Simulation summary

We ran HSE06 on interstitial Co in monoclinic HfO2 in P21/c (charge +2, spin 1/2, about Ci symmetry, nucleus: O with 1 Co at 1.87 Å and 3 Hf at 2.14 to 2.19 Å, 1.87 Å from the atom with the most spin, mean of 2 alike) and found that its ¹⁷O principal hyperfine coupling constant (smallest in magnitude) is -0.43 MHz, its ¹⁷O principal hyperfine coupling constant (middle by magnitude) is 4.65 MHz, its largest-magnitude principal value of the ¹⁷O hyperfine tensor is -5.88 MHz and its core spin-polarisation contribution to A_iso(¹⁷O) is -1.40 MHz.
We ran HSE06 on Ge on Si's site next to a vacancy of O in α-quartz SiO2 in P3221 (charge -1, spin 1/2, about C1 symmetry, nucleus: O with 1 Si at 1.57 Å and 1 Ge at 1.87 Å, 1.87 Å from the atom with the most spin) (remark: a lower, rearranged state exists) and found that its ¹⁷O principal hyperfine coupling constant (smallest in magnitude) is -135 MHz, its ¹⁷O principal hyperfine coupling constant (middle by magnitude) is -135 MHz, its largest-magnitude principal value of the ¹⁷O hyperfine tensor is -175 MHz and its core spin-polarisation contribution to A_iso(¹⁷O) is 8.70 MHz.
We ran HSE06 on a N–vacancy defect pair (N_O–V_O) in alpha-Al₂O₃ (charge 0, spin 1/2, about C1 symmetry, nucleus: O with 4 Al at 1.85 to 1.98 Å, 1.85 Å from the atom with the most spin) and found that its ¹⁷O principal hyperfine coupling constant (smallest in magnitude) is -12.1 MHz, its ¹⁷O principal hyperfine coupling constant (middle by magnitude) is -12.2 MHz, its largest-magnitude principal value of the ¹⁷O hyperfine tensor is -21.6 MHz and its core spin-polarisation contribution to A_iso(¹⁷O) is 2.17 MHz.